Calculated properties

Compound & Symmetry & Case & Functional & Remark & Result \\
\hline
aqueous Ga–As oxidation reaction between H$_2$O$_2$ and the Ga(OH)$_2$(H$_2$O)–AsH$_2$ molecular cluster model of GaAs & - & extra explicit H2O: 6, etchant: 1 mol/L, reaction type: multistep oxidation & ωB97M-V/C-PCM//B3LYP-D4 & this method missed its lab check; includes the metal's uptake of water; the metal may hold too few waters & Gibbs energy of the reactant complex relative to the separated reactants (25 °C) -16.2 kJ/mol; Gibbs energy of the first transition state relative to the separated reactants (Ga-O forms, Ga-O breaks and 2 H transfers, 25 °C) 37.5 kJ/mol; Gibbs energy of the intermediate relative to the separated reactants (with the bond whole and a new group other than water on the metal, 25 °C) -8.2 kJ/mol; Gibbs energy of the product complex relative to the separated reactants (25 °C) -311.6 kJ/mol \\
zinc blende gallium monoarsenide & #216 & Fe$_\text{i}$, charge +2, spin 2, about C3v symmetry, nucleus: As with 1 Fe at 2.48 Å and 4 Ga at 2.51 to 2.55 Å, 2.48 Å from the atom with the most spin, mean of 3 alike & PBEsol on HSE06 geometries & the isotropic part lacks core polarization; in a test radical the isotropic part was over 25% off the all-electron value & isotropic ⁷⁵As hyperfine coupling a 5.14 MHz; axial ⁷⁵As hyperfine coupling b (A∥ = a + 2b) 4.80 MHz \\
thermal ALD of Ni on Ni(111) using Ni(dmap)2 followed by SiH$_4$ & - & doses: 10 Pa for 2 s then 100 Pa for 10 s, with 5 s purges, dmap: 1-dimethylamino-2-propoxide & a mean-field microkinetic model on RPBE//rev-vdW-DF2 (worse than guessing on published processes) & this model missed its lab check; the model has no sink for the precursor's carbon, so any that stays limits growth; no growth of Ni, with solid Si favoured; that may be false, as this functional puts deposition too far uphill & net Ni growth per cycle (100 °C) 0.00 atoms/nm²; net Ni growth per cycle (200 °C) 0.00 atoms/nm²; net Ni growth per cycle (300 °C) 0.00 atoms/nm²; net Ni growth per cycle (400 °C) 0.00 atoms/nm² \\
cubic diindium trioxide & - & Mo$_\text{In}$-Vac$_\text{In}$ associate, 6-fold O-coordinated In site (mean distance 2.18 Å) and 6-fold O-coordinated In site (mean distance 2.19 Å), total magnetic moment 1 μB for q = +1 and 0 μB for q = 0 & HISS & one charge is never the lowest (negative U); such barriers missed their lab check, and real ones can be far lower & classical capture barrier from the configuration-coordinate curves (electron capture at charge +1) 0.08 eV; Marcus capture barrier (electron capture at charge +1) 0.09 eV \\
cubic InAl$_3$As$_4$ & #215 & Mo$_\text{Al}$, chemically ordered alloy, elemental reservoirs (Δμ$_i$ = 0 for all species) & hybrid DFT (HSE06) & a hybrid suits this metal reservoir poorly; not checked against measurements & most stable charge with Fermi level in mid gap 0.00 e; formation energy with Fermi level at valence band top (charge +1) 2.12 eV \\
the aqueous oxidation of the Si-P bond of Si(OH)3-PH2 (a cluster model of phosphorus-doped silicon) by peracetic acid & - & 3 further explicit waters, etchant at 1 mol/L, multistep oxidation & PBE0-D3(BJ)/SMD//B3LYP-D4 & this method missed its lab check; B3LYP-D4 and ωB97M-V disagree, so the saddle may be misplaced & Gibbs energy barrier at 25 °C (largest rise from the reactants or any minimum reached first) 67.9 kJ/mol; log10 of the Eyring rate per bond in s⁻¹ (25 °C, 1 mol/L of etchant) 0.9 \\
4-atom Sn cluster on TiN(111) terminated by a complete O layer at the positions of the next N layer & - & not reacted with the substrate & r2SCAN+rVV10 & this method missed its lab check; an idealized termination & energy of the heaped or upright form less the flat-lying form 1.29 eV \\
zinc blende ZnSe & #216 & N$_\text{Se}$-Vac$_\text{Se}$ associate, charge -1, Cs symmetry, local vibrational mode: the 2nd highest of 4 & RPBE at r2SCAN's lattice & the structure may be metastable in r2SCAN & harmonic wavenumber (64-site cell, one k-point) 524 cm-1 \\
reactant complex of the gas-phase abstraction Al(N(CH$_3$)$_2$)3 + CH$_3$ → Al(CH$_3$NCH$_2$)(N(CH$_3$)$_2$)2 + CH$_4$ & - & in the doublet electronic state & ωB97X-D3(BJ) & - & entropy at 298 K and 1 bar relative to the separated reactants -133.9 J/(mol K); Al-C distance (additional bond between the two reactants) 1.97 Å; Al-C Mayer bond order (additional bond between the two reactants) 1.12; total Hirshfeld charge on the first reactant's atoms 0.23 e; net spin population on the first reactant's atoms 1.00 \\
reaction H2* + I* → HI* + H* on Al-terminated Al3Ta(110) precovered with 6.5 I per nm² & - & lateral cell area: 1.4 nm² & harmonic transition-state theory on RPBE//rev-vdW-DF2 & the layer rearranges into a higher form than its reference, and a lower one may exist; an adsorbed state may be short-lived; the layer has a lower arrangement that the search missed; only an estimate, as no saddle converged & log10 of the forward rate constant in s⁻¹ (200 °C, per site at unit coverages) -1.1; log10 of the forward rate constant in s⁻¹ (300 °C, per site at unit coverages) 0.8; log10 of the forward rate constant in s⁻¹ (400 °C, per site at unit coverages) 2.1 \\
hydroxylated (111) surface of bixbyite-type Y$_2$O$_3$ with a bridging OH coverage of 3.1 nm⁻² & - & Cl atom (bonded to 3 Y of the surface) of reacted HfCl4 (split into Cl3Hf (on O and Y) and Cl (on Y)), areal coverage of 0.52 per square nanometer & r2SCAN ΔSCF on r2SCAN+rVV10 geometries & not checked against measurements; other products may be lower & core-level Cl 2p3/2 binding-energy shift (relative to Cl bonded to Hf in gaseous HfCl4) -4.10 eV; initial-state part of the Cl 2p3/2 shift (relative to Cl bonded to Hf in gaseous HfCl4) -2.98 eV; final-state (screening) part of the Cl 2p3/2 shift (relative to Cl bonded to Hf in gaseous HfCl4) -1.12 eV \\
Ta at the Σ9 (114)[1-10] symmetric tilt grain boundary in fcc Ir & - & one solute atom per 1.25 nm² & RPBE & the same calculation in r2SCAN missed its lab check & segregation energy from a substitutional site in bulk Ir (negative if bound) (most stable site) -0.56 eV \\
hydroxylated hexagonal La2O3(0001), with 10.0 OH per nm² & - & reaction O-Ta(NMe2)4* + H2O → O-Ta(NMe2)3(OH)* + HNMe2 (co-reactant's ligand exchange; following O-H* + Ta(NMe2)5 → O-Ta(NMe2)4* + HNMe2; the grafted Ta is bonded to one O of the surface), 1.20 nm² cell & ωB97M-V//r2SCAN+rVV10 & r2SCAN+rVV10 missed its lab check on barriers; a higher saddle may lie on the way; the barrier may be largely the molecule's release from another site & activation barrier (from the adsorbed state) 0.83 eV; transition-state energy (relative to the separated reactants) 0.05 eV; reverse barrier (from the adsorbed products) 1.02 eV \\
gaseous GaCl2(dmp) & - & name: dichloro(3-dimethylaminopropyl)gallium & G0W0@ωB97X-D3(BJ)//ωB97X-D3(BJ) & not checked against measurements & binding energy of occupied level 2 (counted from the highest, with levels of like energy grouped) 10.6 eV; binding energy of occupied level 3 (counted from the highest, with levels of like energy grouped) 10.8 eV; binding energy of occupied level 4 (counted from the highest, with levels of like energy grouped) 10.8 eV; binding energy of occupied level 5 (counted from the highest, with levels of like energy grouped) 11.4 eV; binding energy of occupied level 6 (counted from the highest, with levels of like energy grouped) 11.7 eV; binding energy of occupied level 7 (counted from the highest, with levels of like energy grouped) 12.6 eV \\
β-gallium sesquioxide & #12 & Rh$_\text{Ga}$, S = 1/2 center of charge +1 and roughly Cs symmetry, on the Ga site coordinated by 6 O at 2.00 Å on average & PBEsol on HSE06 geometries & - & net spin on all the Ga atoms 0.01 electrons; net spin on all the O atoms 0.43 electrons; net spin on all the Rh atoms 0.56 electrons \\
wurtzite GaN & P63mc & O on N's site next to Sn on Ga's site, charge 0, Cs symmetry & HSE06 at r2SCAN's lattice & - & mean distance from O to 3 Ga neighbours (for the defect's O) 1.900 Å \\
Cl occupying the oxygen site in amorphous 4:1:1 In-Ga-Zn oxide & - & O site originally coordinated by Zn (1.96 Å) and three In (2.09, 2.14 and 2.20 Å) & DFT (r2SCAN) & a learned potential made the glass; not checked against measurements; one site in one model; includes a lasting rearrangement of the glass & Fermi level, counted upwards from the conduction band minimum, at which the ion takes two electrons and parts into a neutral O vacancy and a distant ion (charge +1) 0.89 eV \\
hydrogen-containing amorphous carbon (36 at.% H, cell formula C$_{96}$H$_{54}$) & - & reaction C-C + HBr → C-Br + H-C of one molecule with one C-C bond, at one 1.58 Å bond picked as typical, with the attacked C bonded to 2 H and 2 C, and the leaving C to 1 H and 3 C at angles of 101°, 106° and 113° to the bond & transition-state theory on r2SCAN+rVV10 & not checked against measurements; the glass is a bond-switching model; the highest of 2 saddles; no tunnelling or back reaction & log10 of the prefactor in s⁻¹ (including the zero-point term, 900 °C) 13.0 \\
V on W's site in amorphous W2C & - & mean over sites & DFT (r2SCAN) & not checked against measurements; a learned potential made the glass & substitution energy (against bulk V and bulk W) -1.16 eV \\
gaseous Ru(CO)(PMe3) & - & name: carbonyl(trimethylphosphine)ruthenium & G0W0@ωB97X-D3(BJ)//ωB97X-D3(BJ) & not checked against measurements; a ground state's spin is unsure & binding energy of occupied level 13 (counted from the highest, with levels of like energy grouped) 15.1 eV; binding energy of occupied level 14 (counted from the highest, with levels of like energy grouped) 15.4 eV; binding energy of occupied level 15 (counted from the highest, with levels of like energy grouped) 17.1 eV; binding energy of occupied level 16 (counted from the highest, with levels of like energy grouped) 18.0 eV; binding energy of occupied level 17 (counted from the highest, with levels of like energy grouped) 22.5 eV; binding energy of occupied level 18 (counted from the highest, with levels of like energy grouped) 24.4 eV \\
third transition state for hydrolysis of the Si-N bond of Si(OH)$_3$-N(CH$_3$)SiH$_3$, a cluster model of SiCN, by water assisted by H$_3$PO$_4$ in aqueous solution & - & 3 further explicit waters, etchant at 1 mol/L, associative path; at this point: Si-N breaks & B3LYP-D4/C-PCM & - & Si-N distance (bond to the leaving group) 2.405 Å; magnitude of the imaginary frequency 175 cm-1 \\
amorphous Ga-Zn-O with Ga:Zn = 2:1 & - & O atom (bonded to 2 Ga and 1 Zn; 3.44 Å from the defect) at interstitial H (charge +1; as a hydroxyl; nearest metals Ga at 2.3 Å, Ga at 2.6 Å, Ga at 2.7 Å, Ga at 3.1 Å and Ga at 3.3 Å) & DFT (r2SCAN) & not checked against measurements; a learned potential made the glass; includes a lasting rearrangement of the glass; without the cell's charged background, about 0.2 eV higher per unit of positive charge; with the core hole its sign may differ & initial-state O 1s binding-energy shift (relative to its element's mean in the defect-free film) 0.28 eV; initial-state O 1s binding-energy shift (relative to the same atom without the defect) 0.08 eV \\
amorphous In-Zn oxide (In:Zn = 1:2) & - & O atom (bonded to 2 In and 2 Zn; to 2 In and 1 Zn without the defect; 2.55 Å from the defect) at interstitial H (charge -1; as H on metal; nearest metals In at 1.8 Å, Zn at 1.9 Å, Zn at 2.1 Å, In at 2.9 Å and In at 2.9 Å) & DFT (r2SCAN) & not checked against measurements; a learned potential made the glass; usually not the lowest form at this charge; without the cell's charged background, about 0.2 eV higher per unit of positive charge; with the core hole its sign may differ & initial-state O 1s binding-energy shift (relative to its element's mean in the defect-free film) -0.47 eV; initial-state O 1s binding-energy shift (relative to the same atom without the defect) -0.22 eV \\
B substituting for Si at the Σ3 (111)[1-10] symmetric tilt grain boundary in fluorite NiSi2 & - & one solute atom per 0.88 nm² & DFT (r2SCAN) & not checked against measurements & segregation energy from a substitutional site in bulk NiSi2 (negative if bound) (most stable site) 0.04 eV \\
hafnium zirconate & #7 & La$_\text{Hf}$-La$_\text{Zr}$ associate, polar orthorhombic phase, Hf and Zr in alternate (001) planes, charge -1, spin 1/2, about C1 symmetry, nucleus: Hf with 7 O at 2.11 to 2.15 Å, 2.14 Å from the atom with the most spin & hybrid DFT (HSE06) & this charge is never the stable one; the defect's images may have set the spin's place & net spin on the atom (in its Voronoi cell) -0.007 electrons; net p spin on the atom (in its PAW sphere) -0.001 electrons; net d spin on the atom (in its PAW sphere) -0.007 electrons \\
gaseous W(C11H19N2)2(NtBu)Cl2 (C11H19N2 has SMILES CC(C)(C)c1cc(C(C)(C)C)[n-]n1) & - & from the crystal with space group P21/c, 4 formula units per primitive cell, hypothetical packing copied from the Mo analogue, an ordered model of a disordered crystal & rev-vdW-DF2 & - & dipole moment 5.58 D; mean W-Cl bond length 2.401 Å; mean W-N bond length 2.033 Å \\
amorphous In-Zn-O with In:Zn = 1:3 & - & O atom (bonded to 2 In and 2 Zn; 3.19 Å from the defect) at two interstitial H from a split H2 (charge 0; as one H on metal and a hydroxyl; the metals nearest to either H are Zn at 1.6 Å, Zn at 2.3 Å, Zn at 2.4 Å, Zn at 2.4 Å and Zn at 2.6 Å) & DFT (r2SCAN) & such values missed their lab check; a learned potential made the glass & quadrupole coupling C_Q of ¹⁷O 1.44 MHz; field-gradient asymmetry η 0.68 \\
densified vitreous SiO$_2$ & - & reaction Si-O + NH3 → Si-NH2 + H-O of one molecule with one Si-O bond, scission of one 1.63 Å bond chosen for its low-energy product, with 4 O around the attacked silicon and 2 Si subtending 138° at the leaving oxygen & transition-state theory on r2SCAN+rVV10 & not checked against measurements; the glass is a bond-switching model; other bonds change too; may be several orders of magnitude too high; includes the molecule's move from another atom, where it may react more easily; no tunnelling or back reaction & log10 of the rate constant in s⁻¹ (once the molecule is beside the bond, 25 °C) -0.3 \\
amorphous 3:1:1 indium-gallium-zinc oxide & - & In atom (with a share of the trapped electrons; neighbours O at 2.22, 2.25, 2.29 and 2.44 Å; nearest metal Ga at 2.60 Å; 2.46 Å from the defect) at an O vacancy holding one H (charge -1; as H on metal; the missing O was bonded to 4 In; nearest metals In at 2.2 Å, In at 2.3 Å, In at 2.5 Å, In at 2.6 Å and Ga at 3.5 Å) & r2SCAN ΔSCF & not checked against measurements; a learned potential made the glass; it may ionize in a larger cell; metals trap two of the electrons, and in HSE06 such forms are almost never as stable as charge +1; without the cell's charged background, about 0.2 eV higher per unit of positive charge & core-level In 3d binding-energy shift (relative to its element's mean in the defect-free film) -0.16 eV \\
cubic hafnium(III) nitride & #225 & freestanding 0.45 nm (100) film, 2-atomic-layer film with current flowing along [001] at 300 K & PBEsol on rescaled r2SCAN geometries & not checked against measurements & ballistic conductance per width (Fermi level shifted by -0.2 eV) 6.74 G₀/nm; ballistic conductance per width (Fermi level shifted by -0.1 eV) 7.19 G₀/nm; ballistic conductance per width (Fermi level shifted by +0.1 eV) 7.15 G₀/nm; ballistic conductance per width (Fermi level shifted by +0.2 eV) 7.23 G₀/nm \\
hydroxylated (-111) face of monoclinic-phase HfO$_2$ bearing 2.3 terminal and 2.3 bridging OH groups per square nanometer & - & Cl atom (bonded to Hf of the surface) of reacted WCl6 (split into Cl5W (on Hf and O) and Cl (on Hf)), areal coverage of 0.76 per square nanometer & HSE06 ΔSCF on r2SCAN+rVV10 geometries & not checked against measurements; other products may be lower & core-level Cl 2p3/2 binding-energy shift (relative to Cl bonded to W in gaseous WCl6) -3.00 eV \\
monoclinic (P21/c) Hf0.5Zr0.5O2 with S on 1.56% of the anion sites & - & stress-free, one quasi-random Hf16Zr16O63S cell & r2SCAN+rVV10 & - & monoclinic angle 98.9 degrees; volume per cation site 34.71 Å³ \\